Compound & Symmetry & Case & Functional & Remark & Result \\
\hline
Ag2HgSiSSe3 & Cm & - & BEEF-vdW & - & mean electron mass 0.13 electron masses \\
PbCdSn$_2$Te$_4$ & P2/m & uniaxial strain ∥ [001]: -0.8% & PET-OMat-S (machine-learned potential) & - & volume 32 Å³ per atom \\
Nb$_2$VCN$_2$ & Cm & - & PBEsol & - & longitudinal speed of sound in a polycrystal 8.714 km/s; transverse speed of sound in a polycrystal 5.017 km/s; elastic Debye temperature 766.4 K \\
Ge$_3$TiO$_8$ & P2/m & - & LDA & - & volume 9 Å³ per atom \\
NaLi$_2$O$_9$ & Imm2 & - & LDA & - & volume 10 Å³ per atom \\
CaZn$_2$Se$_3$ & P3m1 & - & PBEsol & doubtful: the cell is unstable against strain in DFT & elastic constant C11 67.96 GPa; elastic constant C12 40.96 GPa; elastic constant C13 33.03 GPa; elastic constant C33 100.7 GPa; elastic constant C44 -27.68 GPa \\
ZnVF6 & P312 & on the lattice of ZnNbF6 & MACE-MPA-0 (machine-learned potential) & - & lowest optical phonon at the zone centre (negative if imaginary) 73.16 cm⁻¹ \\
Si2GeSn & P3m1 & -3% biaxial strain in the (10-10) plane, other dimensions held & WC & - & density of states within about 0.2 eV of the Fermi level 0.147 states/eV per atom; energy relative to the unstrained cell 23.96 meV/atom; mean in-plane stress, positive in tension -5.559 GPa \\
Cr3Si-type Nb$_3$Rh & - & - & SevenNet-0 (machine-learned potential) & - & energy of formation -0.3 eV per atom \\
aluminum niobate (AlNbO$_4$) & I$\bar{4}$m2 & input structure: Imm2 & r2SCAN & - & energy of formation -3.0 eV per atom \\
Sc$_2$TaNbGe$_2$ & P$\bar{4}$m2 & - & HSE06 & without LO-TO splitting & top optical phonon 254 cm⁻¹ \\
Ge$_2$Si & I$\bar{4}$m2 & - & r2SCAN & - & calculated smallest direct gap 0.733 eV \\
Bi$_2$O$_2$ClBr & P4mm & - & LDA & doubtful: it includes the strain energy of another functional's geometry & energy of formation -1.5 eV per atom \\
MoCoRh5Ga & Pmmm & - & HSEsol & - & volume 13 Å³ per atom \\
rock-salt TaC & Fm-3m & -1.5% biaxial strain in the (110) plane & LDA & - & density of states within about 0.2 eV of the Fermi level 0.301 states/eV per atom; mean Fermi velocity 9.708 10⁵ m/s; energy relative to the unstrained cell 11.15 meV/atom; mean in-plane stress, positive in tension -11.26 GPa \\
NaLi2Se3S6 & Imm2 & - & r2SCAN & - & density of states within about 0.4 eV of the Fermi level 0.187 states/eV per atom; highest zone-centre vibration of the computed cell 442.8 cm⁻¹ \\